[r2SCAN ΔSCF on r2SCAN+rVV10 geometries] clean (100) surface of TiN, C atom (bonded to 2 H, C and Si) of intact adsorbed Si(nPr)Cl3, adsorbed at a surface density of 0.86 × 10¹⁴ per cm² (remark: not checked against measurements; at best metastable, as a reacted form is lower; a bond of the surface opens; the hole is probably overscreened in this small cell): core-level C 1s binding-energy shift (relative to C bonded to 2 H, C and Si in gaseous Si(nPr)Cl3, after adding the adsorbate-free surface's work function) = -2.78 eV, final-state (screening) part of the C 1s shift (relative to C bonded to 2 H, C and Si in gaseous Si(nPr)Cl3, after adding the adsorbate-free surface's work function) = -1.77 eV